Relaxed structures from a DFT study of B on As's site in Al8SbAs7 (F-43m)

They can include metastable forms and reference structures, such as a clean host or a free molecule. Learned potentials proposed many of the starting structures, and made any amorphous part.

A periodic cell (Al32As27BSb4, charge -2), relaxed in r2SCAN:
64
Lattice="0 11.485 0 -11.485 0 0 0 0 11.485" pbc="T T T"
As -2.863 2.87 0.005
As -8.601 8.61 0.006
Sb -11.478 11.481 0.002
Al -4.318 1.448 1.451
Al -9.978 1.495 1.49
Al -7.224 4.248 1.513
Al -1.443 4.325 1.45
Al -10.024 7.156 1.454
Al -4.245 7.225 1.523
Al -7.147 10.027 1.453
Al -1.49 9.985 1.498
As -11.482 2.871 2.87
As -5.711 2.906 2.905
As -2.902 5.708 2.914
As -8.565 5.762 2.907
As -11.473 8.602 2.877
As -5.762 8.566 2.913
As -8.601 11.476 2.87
As -2.872 11.484 2.877
Al -7.225 1.512 4.245
Al -9.963 4.25 4.245
Al -1.445 1.446 4.322
Al -1.514 7.228 4.254
Al -10.023 10.027 4.323
Al -4.247 9.959 4.255
Al -4.52 4.516 4.53
Al -6.957 6.952 4.529
Sb -5.733 0.001 5.741
As -2.896 2.907 5.717
Sb -11.476 5.741 5.742
B -5.722 5.751 5.73
As -8.563 8.576 5.718
As -11.473 11.483 5.741
As -8.559 2.916 5.753
As -2.908 8.566 5.771
Al -6.937 4.537 6.943
Al -4.524 6.951 6.966
Al -10.015 1.458 7.149
Al -4.237 1.513 7.233
Al -1.506 4.249 7.235
Al -9.959 7.236 7.231
Al -7.225 9.969 7.233
Al -1.445 10.026 7.153
As -8.598 0.01 8.605
As -11.464 2.876 8.605
As -5.746 2.918 8.565
As -8.558 5.726 8.566
As -2.899 5.764 8.576
As -11.479 8.611 8.607
As -5.71 8.577 8.575
As -2.86 11.476 8.608
Al -7.141 1.459 10.022
Al -1.482 1.494 9.986
Al -4.238 4.249 9.971
Al -10.015 4.331 10.023
Al -7.226 7.237 9.968
Al -1.444 7.16 10.032
Al -9.978 9.992 9.987
Al -4.314 10.03 10.033
As -8.597 2.876 11.472
As -11.473 5.741 11.481
Sb -5.735 5.743 11.481
As -2.87 8.603 11.483
As -5.736 11.483 11.48

A periodic cell (Al32As27BSb4), relaxed in r2SCAN with forces of up to 0.24 eV/Å left:
64
Lattice="0 11.485 0 -11.485 0 0 0 0 11.485" pbc="T T T"
Sb -11.448 0.017 0.015
Sb -5.727 5.736 0.015
As -8.492 2.911 0.099
Al -4.011 1.1 1.095
Al -1.39 4.319 1.436
Al -10.112 7.234 1.388
Al -9.934 1.51 1.505
Al -4.236 7.24 1.495
Al -7.167 10.031 1.467
Al -1.482 9.996 1.464
Al -7.256 4.445 1.661
As -8.503 0.098 2.907
As -11.478 2.859 2.857
As -2.766 5.808 2.857
As -8.759 5.864 2.9
As -5.785 8.543 2.879
As -11.443 8.703 2.861
As -2.879 11.465 2.902
As -5.985 3.668 3.679
Al -1.428 7.313 4.237
Al -4.311 9.934 4.234
Al -1.389 1.433 4.312
Al -10.033 4.262 4.269
Al -9.961 10.085 4.316
Al -7.263 1.651 4.443
Al -7.074 6.967 4.413
Al -4.007 4.61 4.615
B -5.915 5.44 5.435
Sb -5.725 0.018 5.738
As -2.967 8.517 5.719
As -8.558 8.578 5.711
As -0.004 11.439 5.744
As -2.756 2.855 5.806
Sb -0.015 5.769 5.768
As -8.752 2.902 5.867
Al -4.538 6.751 6.756
Al -7.063 4.41 6.975
Al -1.478 9.976 7.135
Al -10.1 1.392 7.234
Al -4.227 1.493 7.241
Al -9.953 7.237 7.232
Al -7.225 9.964 7.218
Al -1.418 4.235 7.314
As -5.722 8.434 8.432
As -2.962 5.712 8.516
As -5.768 2.879 8.55
As -8.553 5.72 8.571
As -0.013 8.595 8.591
As -8.598 11.47 8.627
As -2.852 11.454 8.598
As -11.425 2.866 8.701
Al -4.297 4.231 9.944
Al -4.297 9.908 9.909
Al -7.16 1.464 10.032
Al -1.468 1.471 9.988
Al -1.481 7.138 9.972
Al -7.223 7.22 9.966
Al -10.003 9.981 9.978
Al -9.949 4.321 10.084
As -0.009 5.742 11.431
As -5.753 11.379 11.382
As -2.863 2.899 11.463
As -8.602 8.627 11.467
As -2.859 8.594 11.452

A periodic cell (Al32As27BSb4, charge -2), relaxed in r2SCAN:
64
Lattice="0 11.485 0 -11.485 0 0 0 0 11.485" pbc="T T T"
As -5.722 0.041 0.034
Sb 0.001 0.005 0.005
As -2.917 2.848 0.042
As -8.559 2.9 0.034
Sb -5.793 5.699 0.043
As 0.001 5.733 0.003
As -8.611 8.615 0
As -2.875 8.61 0.001
Al -1.461 4.304 1.433
Al -10.031 7.151 1.441
Al -7.171 10.075 1.426
Al -9.959 1.495 1.49
Al -4.258 7.202 1.489
Al -1.516 10.014 1.508
Al -4.536 1.641 1.654
Al -7.011 4.036 1.706
As -8.562 5.71 2.839
As -8.553 0.043 2.888
As -2.911 0.039 2.857
As -11.481 2.872 2.87
B -5.721 2.882 2.858
As -2.915 5.695 2.892
As -11.478 8.614 2.87
As -5.742 8.614 2.869
Al -6.99 1.714 4.026
Al -4.537 4.087 4.097
Al -9.958 4.251 4.244
Al -1.514 7.208 4.228
Al -1.453 1.431 4.309
Al -7.17 7.148 4.308
Al -4.249 10.011 4.258
Al -10.02 10.082 4.285
As -11.471 0.007 5.732
Sb -5.775 0.045 5.694
As -8.554 2.851 5.696
As -2.911 2.885 5.697
As -5.721 5.701 5.702
Sb 0.001 5.734 5.733
As -8.606 8.617 5.728
As -2.866 8.608 5.745
Al -10.02 1.454 7.143
Al -7.172 4.311 7.15
Al -4.247 1.482 7.211
Al -1.516 4.231 7.209
Al -4.321 7.147 7.15
Al -9.989 7.235 7.224
Al -7.213 10.009 7.211
Al -1.425 10.059 7.166
As -8.605 0.008 8.604
As -11.478 2.87 8.608
As -5.739 2.87 8.608
As -8.613 5.739 8.609
As -2.875 5.739 8.613
As -5.731 8.614 8.609
As -0.002 8.614 8.612
As -2.867 11.48 8.616
Al -1.513 1.511 10.015
Al -4.258 4.253 10.022
Al -7.221 7.22 10.002
Al -9.988 10 9.99
Al -7.173 1.433 10.071
Al -10.029 4.295 10.074
Al -1.434 7.168 10.056
Al -4.321 10.073 10.078

A periodic cell (Al32As27BSb4), relaxed in r2SCAN with forces of up to 0.17 eV/Å left:
64
Lattice="0 11.485 0 -11.485 0 0 0 0 11.485" pbc="T T T"
As -5.72 0.028 0.03
As -2.902 2.848 0.041
As -11.473 5.727 0.01
As -8.608 8.6 0.01
As -8.548 2.867 0.058
Sb -5.777 5.658 0.078
Al -1.449 4.306 1.43
Al -10.022 7.135 1.442
Al -7.167 10.071 1.42
Al -9.976 1.503 1.5
Al -4.248 7.226 1.478
Al -1.512 9.997 1.492
Al -4.512 1.62 1.602
Al -7.032 4.036 1.736
As -2.891 0.041 2.839
As -8.569 0.007 2.899
B -5.672 2.833 2.893
As -0.001 2.865 2.873
As -8.555 5.689 2.874
As -2.901 5.701 2.88
As -11.47 8.602 2.869
As -5.749 8.602 2.858
Al -7.079 1.75 3.991
Al -4.523 4.159 4.098
Al -9.981 4.246 4.245
Al -1.522 7.234 4.22
Al -4.245 10.014 4.197
Al -1.451 1.43 4.306
Al -7.173 7.16 4.32
Al -10.046 10.066 4.306
As 0 0.005 5.734
Sb -5.744 0.052 5.679
As -8.566 2.84 5.719
As -2.903 2.899 5.681
Sb -11.484 5.739 5.749
As -5.728 5.711 5.705
As -8.61 8.62 5.732
As -2.881 8.62 5.748
Al -7.171 4.318 7.149
Al -10.038 1.436 7.152
Al -4.251 1.552 7.207
Al -1.518 4.249 7.223
Al -4.324 7.149 7.154
Al -9.985 7.253 7.238
Al -7.23 10.014 7.211
Al -1.429 10.064 7.162
As -8.605 0.011 8.605
As -11.469 2.867 8.616
As -5.752 2.88 8.619
As -8.605 5.727 8.622
As -2.876 5.747 8.618
As -5.731 8.617 8.603
As -0.007 8.611 8.614
As -2.883 11.48 8.598
Al -1.519 1.527 9.997
Al -4.25 4.253 10.01
Al -7.219 7.226 10.006
Al -9.981 9.993 9.975
Al -7.166 1.42 10.072
Al -10.019 4.3 10.09
Al -1.424 7.162 10.057
Al -4.323 10.07 10.07
As -2.869 8.607 11.466
Sb -11.479 11.473 11.481

A periodic cell (Al32As27BSb4, charge -1, atomic moments summing to 0.5 μB), relaxed in r2SCAN with forces of up to 0.23 eV/Å left:
64
Lattice="0 11.485 0 -11.485 0 0 0 0 11.485" pbc="T T T"
As -5.723 0.027 0.03
As -2.905 2.849 0.039
As -11.48 5.729 0.008
As -8.611 8.602 0.008
As -8.556 2.869 0.053
Sb -5.782 5.669 0.07
Al -1.453 4.303 1.433
Al -10.024 7.136 1.444
Al -7.173 10.068 1.425
Al -9.977 1.488 1.498
Al -4.251 7.208 1.485
Al -1.513 10.001 1.497
Al -4.517 1.625 1.615
Al -7.032 4.028 1.726
As -2.902 0.038 2.848
As -8.568 0.02 2.895
B -5.687 2.847 2.881
As -0.002 2.865 2.873
As -8.56 5.689 2.87
As -2.905 5.701 2.883
As -11.475 8.603 2.87
As -5.75 8.602 2.861
Al -7.053 1.732 4.003
Al -4.523 4.135 4.097
Al -1.517 7.215 4.229
Al -4.249 10.004 4.22
Al -1.452 1.426 4.309
Al -9.979 4.242 4.254
Al -7.172 7.153 4.319
Al -10.038 10.068 4.3
As -11.483 0 5.737
Sb -5.751 0.055 5.68
As -8.563 2.844 5.712
As -2.909 2.892 5.685
As -5.724 5.707 5.707
Sb -0.005 5.738 5.745
As -8.614 8.613 5.735
As -2.878 8.613 5.744
Al -10.033 1.439 7.15
Al -4.249 1.524 7.212
Al -1.518 4.237 7.219
Al -7.172 4.312 7.153
Al -4.323 7.148 7.156
Al -9.99 7.234 7.236
Al -7.228 10.013 7.209
Al -1.433 10.056 7.167
As -8.613 0.004 8.609
As -11.473 2.866 8.616
As -5.749 2.874 8.618
As -8.611 5.727 8.618
As -2.878 5.739 8.618
As -5.742 8.611 8.608
As -0.009 8.608 8.612
As -2.883 11.479 8.603
Al -1.518 1.511 10.005
Al -4.254 4.247 10.019
Al -7.225 7.209 10.013
Al -9.99 9.988 9.988
Al -7.17 1.42 10.072
Al -10.023 4.294 10.088
Al -1.432 7.162 10.057
Al -4.323 10.065 10.07
As -2.875 8.605 11.476
Sb -0.003 11.483 11.482

A periodic cell (Al32As27BSb4), relaxed in r2SCAN:
64
Lattice="0 11.485 0 -11.485 0 0 0 0 11.485" pbc="T T T"
As -5.734 0.008 0.022
Sb -0.004 0.016 0.014
As -8.615 2.893 0.016
As -2.873 2.886 0.017
Sb -5.748 5.755 0.033
As -0.012 5.771 0.019
As -8.618 8.633 0.017
Al -9.998 1.505 1.509
Al -4.319 1.465 1.464
Al -7.242 4.265 1.534
Al -1.441 4.328 1.452
Al -10.039 7.184 1.462
Al -4.243 7.265 1.506
Al -1.496 10.009 1.507
Al -7.174 10.059 1.458
As -8.613 0.019 2.889
As -2.871 0.029 2.883
As -5.718 2.928 2.914
As -0.005 2.888 2.887
As -8.585 5.782 2.916
As -2.87 5.77 2.877
As -11.474 8.635 2.88
As -5.739 8.625 2.889
Al -7.194 1.499 4.243
Al -10.012 4.304 4.242
Al -1.455 1.467 4.33
Al -1.497 7.261 4.253
Al -4.244 10.002 4.254
Al -10.039 10.053 4.329
Al -4.41 4.5 4.414
Al -7.024 7.083 4.428
B -5.433 6.074 5.44
As -0.015 0.008 5.745
As -8.638 2.868 5.721
As -2.907 2.929 5.727
As -8.584 8.599 5.73
As -2.879 8.623 5.747
Sb -0.022 5.756 5.762
Sb -5.749 11.48 5.76
Al -4.421 7.08 7.041
Al -10.088 1.418 7.198
Al -4.232 1.499 7.205
Al -1.526 4.263 7.249
Al -10.013 7.276 7.212
Al -1.45 10.059 7.187
Al -7.245 9.981 7.251
Al -7.471 4.041 7.482
As -8.615 0.019 8.626
As -2.88 0.019 8.625
As -5.713 2.865 8.649
As -0.003 2.894 8.623
As -2.908 5.777 8.595
As -5.727 8.599 8.592
As -0.009 8.63 8.627
As -8.639 5.798 8.652
Al -1.496 1.506 10.006
Al -4.231 4.299 10.024
Al -1.456 7.184 10.047
Al -7.2 7.277 10.028
Al -10 10.008 10.008
Al -4.321 10.052 10.046
Al -7.189 1.418 10.1
Al -10.087 4.318 10.098
As -2.868 8.639 11.481

A periodic cell (Al64As55BSb8, charge -2), relaxed in r2SCAN:
128
Lattice="-11.485 0 11.485 0 11.485 11.485 -11.485 11.485 0" pbc="T T T"
As -2.878 2.878 0.001
As -8.609 8.607 0.002
As -2.879 0.002 2.877
As -5.736 2.867 2.867
As -0.002 2.878 2.879
As -2.867 5.735 2.866
As -11.485 8.607 2.877
As -5.751 8.619 2.866
As -8.609 11.485 2.879
Al -4.308 4.308 4.307
Al -7.178 7.177 4.307
Al -10.063 10.062 4.308
Al -12.908 12.907 4.309
As -2.868 2.866 5.735
As -5.743 5.742 5.743
As -8.618 8.617 5.734
As -11.486 11.483 5.762
Al -7.177 4.306 7.177
Al -9.998 7.23 7.231
Al -4.306 7.177 7.177
Al -12.948 10.022 7.157
Al -7.231 9.999 7.231
Al -10.023 12.946 7.155
Al -15.739 12.97 7.231
Al -12.97 15.738 7.231
As -8.608 0.002 8.607
As -11.484 2.878 8.607
As -8.618 5.734 8.618
As -11.493 8.61 8.611
As -5.734 8.617 8.618
As -0.004 8.608 8.608
As -14.359 11.476 8.611
As -8.611 11.495 8.611
As -2.878 11.485 8.608
As -17.235 14.351 8.619
As -11.475 14.358 8.612
As -14.351 17.233 8.619
Al -12.948 7.157 10.022
Al -7.23 7.23 9.999
Al -15.813 10.021 10.022
Al -9.987 9.987 9.986
Al -7.157 12.947 10.023
Al -12.981 12.981 9.988
Al -15.739 15.738 10
Al -10.022 15.815 10.021
Al -10.064 4.309 10.063
Al -4.309 10.063 10.063
Al -18.662 12.907 10.063
Al -12.908 18.661 10.063
Sb -11.484 0.003 11.484
As -8.608 2.878 11.483
As -11.486 5.763 11.485
As -14.359 8.611 11.477
As -8.611 8.61 11.493
As -2.877 8.608 11.485
As -17.208 11.482 11.484
Sb -11.484 11.483 11.485
As -5.763 11.484 11.485
As -14.359 14.358 11.494
As -8.612 14.359 11.475
Sb -17.229 17.226 11.507
As -11.485 17.207 11.485
Al -12.907 4.308 12.907
Al -10.023 7.157 12.947
Al -7.157 10.022 12.947
Al -18.664 10.064 12.908
Al -15.814 12.945 12.946
Al -4.31 12.908 12.906
Al -12.948 15.814 12.948
Al -10.064 18.66 12.907
Al -15.739 7.232 12.971
Al -12.982 9.988 12.982
Al -21.473 12.984 12.983
Al -9.988 12.981 12.981
Al -18.725 15.729 13.02
Al -7.231 15.739 12.97
Al -15.731 18.724 13.018
Al -12.982 21.475 12.982
As -11.477 8.611 14.358
As -14.358 11.493 14.358
As -8.611 11.476 14.359
As -17.196 14.401 14.401
As -11.494 14.358 14.358
As -14.402 17.199 14.402
As -8.619 17.234 14.351
As -20.054 17.257 14.401
As -17.257 20.054 14.401
Al -12.971 7.231 15.738
Al -15.739 9.999 15.738
Al -18.724 13.02 15.731
Al -7.231 12.97 15.739
Al -21.435 15.73 15.73
Al -9.999 15.738 15.739
Al -13.018 18.724 15.731
Al -15.73 21.436 15.73
Al -10.022 10.021 15.813
Al -12.947 12.947 15.813
Al -16.017 16.017 16.017
Al -18.437 18.438 16.018
As -14.351 8.619 17.235
Sb -17.227 11.507 17.228
As -11.485 11.484 17.206
As -14.401 14.401 17.197
As -8.618 14.351 17.235
Sb -22.949 17.227 17.226
B -17.227 17.226 17.227
Sb -11.506 17.226 17.228
As -20.054 20.054 17.199
Sb -17.227 22.949 17.228
As -20.054 14.401 17.258
As -14.402 20.054 17.256
Al -18.438 16.017 18.437
Al -16.018 18.438 18.437
Al -12.908 10.065 18.661
Al -10.064 12.907 18.661
Al -15.731 13.02 18.724
Al -13.02 15.73 18.724
Al -21.439 18.726 18.724
Al -18.726 21.437 18.725
As -17.258 14.401 20.054
As -20.053 17.2 20.051
As -14.401 17.257 20.054
As -17.199 20.053 20.053
Al -15.731 15.73 21.435
Al -18.725 18.725 21.437
Al -12.983 12.984 21.472
Al -21.473 21.473 21.472
Sb -17.227 17.228 22.949

A periodic cell (Al64As55BSb8), relaxed in r2SCAN:
128
Lattice="-11.485 0 11.485 0 11.485 11.485 -11.485 11.485 0" pbc="T T T"
As -2.863 0.013 2.866
As -5.739 2.864 2.879
As -8.622 5.75 2.877
As -2.875 5.735 2.875
As -11.471 8.622 2.864
As -5.756 8.617 2.87
Al -4.316 4.312 4.316
Al -7.175 7.174 4.313
Al -10.048 10.058 4.305
Al -12.916 12.925 4.307
As -8.616 2.871 5.749
As -2.879 2.865 5.739
As -5.748 5.742 5.749
As -8.621 8.611 5.735
As -11.498 11.474 5.737
Sb -5.75 11.474 5.749
As -8.632 14.338 5.71
As -2.871 8.619 5.754
Sb -11.497 17.22 5.751
Al -7.178 4.307 7.178
Al -9.997 7.227 7.234
Al -4.313 7.176 7.174
Al -12.935 10.035 7.175
Al -7.241 9.976 7.241
Al -10.079 12.889 7.19
Al -15.744 12.97 7.236
Al -12.995 15.729 7.242
As -8.607 0.009 8.605
As -11.48 2.881 8.605
As -5.749 2.871 8.616
As -8.616 5.735 8.615
As -2.876 5.752 8.619
As -11.496 8.605 8.611
As -5.736 8.611 8.621
As -14.364 11.473 8.613
As -8.621 11.476 8.622
As -11.491 14.349 8.619
As -5.709 14.338 8.633
As -8.633 17.263 8.634
Al -12.939 7.166 10.039
Al -7.234 7.226 9.998
Al -15.806 10.034 10.04
Al -10.002 9.971 10.002
Al -4.304 10.058 10.047
Al -12.996 12.968 10.001
Al -15.741 15.737 9.998
Al -12.913 18.663 10.047
Al -10.058 4.314 10.057
Al -18.659 12.916 10.055
Al -7.189 12.889 10.08
Al -10.08 15.779 10.08
Sb -11.482 0.008 11.481
As -14.353 2.882 11.488
As -8.607 2.881 11.477
As -11.486 5.758 11.482
As -20.096 8.619 11.485
As -14.362 8.611 11.479
As -8.611 8.605 11.496
As -2.862 8.622 11.47
As -17.215 11.491 11.481
Sb -11.488 11.482 11.487
As -5.737 11.475 11.498
As -8.62 14.349 11.492
As -14.363 14.357 11.495
Sb -17.224 17.231 11.501
As -11.496 17.232 11.496
Sb -5.752 17.221 11.497
Al -12.911 4.323 12.912
Al -10.041 7.166 12.936
Al -7.175 10.035 12.934
Al -18.653 10.065 12.907
Al -15.805 12.932 12.936
Al -4.305 12.924 12.917
Al -12.934 15.794 12.934
Al -10.049 18.664 12.914
Al -15.736 7.238 12.983
Al -12.984 9.987 12.982
Al -21.471 12.991 12.971
Al -10.002 12.967 12.996
Al -18.722 15.734 12.998
Al -7.242 15.73 12.996
Al -15.72 18.732 12.981
Al -12.973 21.481 12.974
As -20.095 11.489 14.349
As -11.485 2.882 14.354
As -11.481 8.61 14.359
As -14.36 11.491 14.358
As -8.613 11.474 14.364
As -17.201 14.394 14.384
As -11.496 14.358 14.363
As -14.368 17.232 14.367
As -20.061 17.255 14.381
As -17.218 20.089 14.364
Al -12.983 7.238 15.736
Al -15.734 9.989 15.732
Al -18.684 12.973 15.706
Al -7.236 12.97 15.745
Al -9.999 15.736 15.743
Al -21.48 15.774 15.707
Al -12.982 18.731 15.72
Al -15.721 21.472 15.724
Al -10.041 10.033 15.804
Al -12.938 12.931 15.803
Al -15.913 15.945 15.912
Al -18.505 18.547 15.908
B -16.934 17.524 16.931
As -11.482 11.49 17.212
As -14.384 14.394 17.201
Sb -11.502 17.231 17.225
As -20.061 20.073 17.199
As -14.365 20.086 17.221
Sb -17.225 22.954 17.226
Al -15.913 18.545 18.507
Al -12.907 10.065 18.653
Al -10.057 12.916 18.657
Al -15.707 12.973 18.683
Al -13.001 15.735 18.721
Al -21.482 18.75 18.682
Al -18.723 21.456 18.723
Al -18.898 15.559 18.898
As -11.484 8.619 20.095
As -14.351 11.49 20.095
As -14.385 17.255 20.061
As -17.201 20.072 20.063
Al -12.972 12.992 21.471
Al -15.707 15.774 21.482
Al -18.684 18.75 21.483
Al -21.469 21.486 21.469

A periodic cell (Al32As27BSb4), relaxed in HSE06:
64
Lattice="0 11.485 0 -11.485 0 0 0 0 11.485" pbc="T T T"
As -5.735 0.008 0.023
Sb -0.003 0.018 0.013
As -8.615 2.891 0.013
As -2.878 2.892 0.016
Sb -5.75 5.755 0.04
As -0.013 5.771 0.022
As -8.613 8.627 0.017
Al -9.998 1.507 1.513
Al -4.321 1.467 1.463
Al -7.245 4.261 1.539
Al -1.444 4.332 1.455
Al -10.038 7.184 1.463
Al -4.24 7.266 1.509
Al -1.497 10.009 1.507
Al -7.172 10.06 1.457
As -8.611 0.016 2.889
As -2.87 0.035 2.88
As -5.714 2.927 2.916
As -0.005 2.893 2.889
As -8.58 5.789 2.917
As -2.874 5.766 2.884
As -11.469 8.637 2.88
As -5.74 8.628 2.887
Al -7.192 1.497 4.244
Al -10.01 4.311 4.244
Al -1.499 7.266 4.25
Al -1.453 1.467 4.332
Al -4.241 10.004 4.251
Al -10.038 10.055 4.332
Al -4.41 4.492 4.418
Al -7.02 7.092 4.423
B -5.423 6.084 5.43
As -0.014 0.007 5.746
As -8.644 2.862 5.722
As -2.907 2.927 5.724
As -8.58 8.599 5.725
Sb -0.03 5.756 5.76
As -2.879 8.625 5.751
Sb -5.75 11.476 5.76
Al -4.416 7.09 7.032
Al -10.09 1.415 7.199
Al -4.234 1.497 7.202
Al -10.01 7.273 7.204
Al -1.448 10.059 7.182
Al -1.529 4.26 7.254
Al -7.245 9.976 7.254
Al -7.49 4.018 7.501
As -8.615 0.017 8.625
As -2.879 0.016 8.621
As -0.003 2.891 8.625
As -2.907 5.789 8.59
As -5.716 8.6 8.591
As -0.007 8.627 8.622
As -5.712 2.861 8.655
As -8.645 5.796 8.655
Al -1.502 1.506 10.007
Al -4.234 4.31 10.021
Al -1.453 7.184 10.047
Al -7.194 7.273 10.021
Al -9.999 10.003 10.008
Al -4.322 10.054 10.047
Al -7.19 1.415 10.101
Al -10.09 4.317 10.1
As -2.869 8.637 11.479

A periodic cell (Al32As27BSb4, charge -2), relaxed in HSE06:
64
Lattice="0 11.485 0 -11.485 0 0 0 0 11.485" pbc="T T T"
As -2.864 2.873 0.006
As -8.6 8.609 0.006
Sb -11.477 11.481 0
Al -4.318 1.449 1.454
Al -9.978 1.495 1.491
Al -7.225 4.247 1.516
Al -1.445 4.327 1.453
Al -10.024 7.156 1.454
Al -4.245 7.227 1.525
Al -7.146 10.028 1.453
Al -1.49 9.984 1.497
As -2.87 0.001 2.878
As -11.483 2.873 2.872
As -5.705 2.911 2.908
As -2.907 5.706 2.915
As -8.562 5.767 2.908
As -11.472 8.603 2.878
As -5.767 8.566 2.915
As -8.6 11.475 2.872
Al -7.225 1.515 4.245
Al -9.958 4.248 4.246
Al -1.446 1.449 4.325
Al -1.517 7.228 4.254
Al -10.024 10.027 4.325
Al -4.246 9.956 4.254
Al -4.521 4.517 4.53
Al -6.956 6.951 4.53
As -11.473 -0.001 5.741
Sb -5.732 0 5.741
As -2.9 2.911 5.713
Sb -11.473 5.74 5.741
B -5.722 5.751 5.731
As -8.562 8.573 5.713
As -8.556 2.917 5.76
As -2.907 8.566 5.775
Al -6.936 4.537 6.944
Al -4.522 6.951 6.963
Al -10.016 1.457 7.149
Al -4.237 1.516 7.233
Al -1.508 4.247 7.234
Al -9.957 7.236 7.233
Al -7.226 9.965 7.234
Al -1.445 10.028 7.154
As -8.597 0.011 8.605
As -11.463 2.876 8.605
As -5.752 2.917 8.564
As -8.556 5.721 8.563
As -2.901 5.768 8.57
As -11.483 8.609 8.608
As -5.705 8.573 8.57
As -2.864 11.475 8.607
Al -7.14 1.457 10.023
Al -1.483 1.495 9.986
Al -4.238 4.248 9.966
Al -10.016 4.332 10.023
Al -7.225 7.235 9.965
Al -1.446 7.156 10.031
Al -9.978 9.99 9.986
Al -4.317 10.027 10.031
As -8.597 2.876 11.47
As -11.474 5.74 11.481
Sb -5.733 5.741 11.481
As -2.87 8.603 11.48
As -5.733 11.484 11.481

A periodic cell (Al32As27BSb4, charge -1, net moment 1 μB), relaxed in HSE06 with forces of up to 0.11 eV/Å left:
64
Lattice="0 11.485 0 -11.485 0 0 0 0 11.485" pbc="T T T"
As -2.865 2.87 0.005
As -8.603 8.609 0.004
Sb -11.482 11.477 -0.001
Al -4.314 1.449 1.454
Al -9.967 1.505 1.495
Al -7.221 4.251 1.521
Al -1.441 4.327 1.452
Al -10.024 7.16 1.453
Al -4.238 7.235 1.528
Al -7.145 10.032 1.451
Al -1.491 9.982 1.498
As -2.87 0.001 2.872
As -5.706 2.913 2.911
As -0.001 2.87 2.871
As -2.908 5.702 2.913
As -8.562 5.767 2.908
As -11.471 8.605 2.873
As -5.772 8.566 2.913
As -8.603 11.472 2.871
Al -7.22 1.524 4.248
Al -9.949 4.253 4.249
Al -1.511 7.236 4.249
Al -4.236 9.962 4.25
Al -1.444 1.444 4.324
Al -10.029 10.031 4.325
Al -4.5 4.518 4.539
Al -6.958 6.969 4.537
As -11.476 -0.001 5.74
As -2.897 2.905 5.714
Sb -11.481 5.736 5.737
B -5.735 5.74 5.725
As -8.569 8.575 5.713
Sb -5.736 11.479 5.736
As -8.561 2.912 5.759
As -2.91 8.562 5.768
Al -6.94 4.532 6.953
Al -4.515 6.956 6.953
Al -10.019 1.452 7.153
Al -4.229 1.52 7.239
Al -1.502 4.244 7.238
Al -9.953 7.243 7.239
Al -7.228 9.971 7.235
Al -1.444 10.03 7.153
As -8.599 0.011 8.608
As -11.461 2.873 8.606
As -5.757 2.912 8.566
As -8.561 5.717 8.566
As -2.908 5.761 8.561
As -5.714 8.565 8.56
As -0.005 8.608 8.608
As -2.865 11.469 8.609
Al -7.142 1.454 10.029
Al -1.479 1.503 9.988
Al -4.23 4.248 9.969
Al -10.02 4.332 10.028
Al -7.223 7.241 9.97
Al -1.448 7.154 10.03
Al -9.971 9.994 9.988
Al -4.318 10.024 10.03
As -8.598 2.877 11.471
As -11.476 5.739 11.481
Sb -5.735 5.735 11.479
As -2.873 8.6 11.474
As -5.732 11.482 11.48

A periodic cell (Al32As27BSb4), relaxed in DD-RSH-CAM:
64
Lattice="0 11.485 0 -11.485 0 0 0 0 11.485" pbc="T T T"
As -5.736 0.008 0.023
Sb -0.003 0.018 0.013
As -8.615 2.891 0.012
As -2.878 2.892 0.016
Sb -5.75 5.755 0.04
As -0.013 5.77 0.022
As -8.613 8.628 0.017
Al -9.997 1.507 1.513
Al -4.321 1.467 1.463
Al -7.245 4.26 1.539
Al -1.445 4.332 1.455
Al -10.039 7.184 1.463
Al -4.24 7.266 1.51
Al -1.497 10.009 1.507
Al -7.173 10.059 1.457
As -8.611 0.016 2.889
As -2.87 0.034 2.88
As -5.714 2.927 2.916
As -0.005 2.892 2.889
As -8.581 5.79 2.916
As -2.875 5.765 2.885
As -11.47 8.637 2.88
As -5.741 8.626 2.888
Al -7.192 1.498 4.243
Al -10.01 4.311 4.243
Al -1.453 1.467 4.331
Al -1.5 7.266 4.25
Al -4.241 10.003 4.251
Al -10.038 10.055 4.331
Al -4.411 4.49 4.42
Al -7.022 7.09 4.425
B -5.425 6.082 5.433
As -0.014 0.008 5.746
As -8.642 2.863 5.72
As -2.907 2.927 5.723
As -8.581 8.6 5.724
Sb -0.03 5.755 5.761
As -2.881 8.624 5.752
Sb -5.75 11.476 5.761
Al -4.418 7.087 7.035
Al -10.089 1.416 7.198
Al -4.233 1.498 7.203
Al -10.01 7.274 7.204
Al -1.449 10.058 7.182
Al -1.53 4.26 7.254
Al -7.246 9.976 7.255
Al -7.484 4.024 7.495
As -8.615 0.017 8.625
As -2.879 0.016 8.621
As -0.002 2.891 8.624
As -2.907 5.789 8.591
As -5.716 8.6 8.591
As -0.007 8.627 8.622
As -5.711 2.862 8.654
As -8.644 5.797 8.654
Al -1.502 1.507 10.007
Al -4.233 4.309 10.021
Al -1.453 7.184 10.048
Al -7.195 7.274 10.021
Al -9.999 10.003 10.008
Al -4.321 10.055 10.048
Al -7.189 1.415 10.1
Al -10.089 4.318 10.099
As -2.869 8.637 11.479
